DFT results

adsorbate-free α-quartz SiO2(0001) terminated by siloxane bridges, etch step (*O)SiF3 + HF(g) → *OH + SiF4(g) (HF breaking the last Si-O back bond; once the site has reacted with 3 HF), 1.44 nm² cell; r2SCAN+rVV10 (remark: one edge is a state of the slab's back); slab HOMO energy vs. vacuum before the reaction step -8.59 eV; position of the slab's lowest empty level prior to reaction, with the vacuum level set to zero -2.35 eV; highest occupied orbital energy ε_HOMO of the slab relative to E_vac (post-step, any volatile product removed) -8.22 eV